[r2SCAN meta-GGA] titanium monosilicide (space group Cmmm), neutral H at an interstitial site (H_i), 32-atom host supercell: average DOS within approximately ±0.4 eV of the Fermi level = 0.529 states/eV per atom
[DFT (PBEsol)] LaMg4Si3 (space group P4/mmm), neutral vacancy on the Si sublattice (V_Si) (9-fold site), 32-atom host supercell: average DOS within approximately ±0.4 eV of the Fermi level = 0.351 states/eV per atom
[DFT (PBEsol)] pyrite copper disulfide, neutral interstitial S (S_i), 24-atom host supercell: average DOS within approximately ±0.4 eV of the Fermi level = 0.425 states/eV per atom
[DFT (PBEsol)] Au2PTe3I2 (space group Pm): average DOS within approximately ±0.4 eV of the Fermi level = 0.320 states/eV per atom
[WC] FeSi-type PtAl, neutral Al-on-Pt antisite defect (Al_Pt), 32-atom host supercell: average DOS within approximately ±0.4 eV of the Fermi level = 0.178 states/eV per atom
[PW91] WMoGe2Si2 (space group Amm2): average DOS within approximately ±0.4 eV of the Fermi level = 0.199 states/eV per atom
[WC] Cd2SSe (space group P4/mmm), As-on-S substitution (As_S), x_As = 25% (remark: doubtful): average DOS within approximately ±0.4 eV of the Fermi level = 0.310 states/eV per atom
[DFT (PBEsol)] Ti2TaVO8 (space group Pmm2): average DOS within approximately ±0.4 eV of the Fermi level = 0.305 states/eV per atom, spin polarisation near the Fermi level = 51.29 %, max. atomic spin moment m_s = 1.298 μ_B, TiVO4–TiTaO4 mixing energy (P21/m endmembers as reference) = -33.77 meV/atom
[DFT (PBE)] AuAg (space group R-3m), neutral Ag-on-Au antisite, 32-atom cell (remark: doubtful): average DOS within approximately ±0.4 eV of the Fermi level = 0.282 states/eV per atom
[DFT-LDA] InGa3Al2As2Sb4 (space group C2): average DOS within approximately ±0.4 eV of the Fermi level = 0.381 states/eV per atom
[revPBE] Li2FeTe2 (space group P-4m2) (remark: not the ground state; doubtful): average DOS within approximately ±0.4 eV of the Fermi level = 0.635 states/eV per atom, spin polarisation near the Fermi level = -84.03 %
[r2SCAN meta-GGA] L12 Cu3Ag (space group Pm-3m), neutral vacancy on the Cu sublattice (V_Cu), 32-atom host supercell: average DOS within approximately ±0.4 eV of the Fermi level = 0.291 states/eV per atom